Simulation summary

DFT (r2SCAN) predicts that BaLa2Co (R-3m) has an E_form of 0.1 eV atom⁻¹.
DFT (r2SCAN) predicts that tetragonal Sn₂Au₇AgSb₂ (I4/mmm) has an E_form of 0.0 eV atom⁻¹.
DFT (r2SCAN) predicts that monoclinic GaAg₃La₆ (P2₁/m) has an E_form of -0.3 eV atom⁻¹.
DFT (r2SCAN) gives Ca2Rh4Sn3Sb (P-4m2) an E_form of -0.7 eV atom⁻¹.
DFT (r2SCAN) predicts that orthorhombic Np₂PaS₆ (Immm) has an E_form of -1.9 eV atom⁻¹.
DFT (r2SCAN) predicts that Mo2CoPt8 (C2/m) has an E_form of -0.2 eV atom⁻¹.
DFT (r2SCAN) gives orthorhombic RhAg₃F₆ (Fmmm) an E_form of -1.4 eV atom⁻¹.
DFT (r2SCAN) predicts that monoclinic Pt₂LiK₂O₆ (C2/m) has an E_form of -1.2 eV atom⁻¹.